According to DFT-PBEsol, Sn4Ge3Si3 (R3m) (+5.4% shear strain between [11-20] and [0001]) has an electronic DOS in a window of about ±0.2 eV centered on the Fermi energy of 0.127 states/eV per atom, a strain energy E_s of 6.231 meV atom⁻¹ and a τ of 1.395 GPa.

At the DFT (LDA) level, BaSi3Zn4 (P4/mmm) shows an electronic DOS in a window of about ±0.2 eV centered on the Fermi energy of 0.233 states/eV per atom.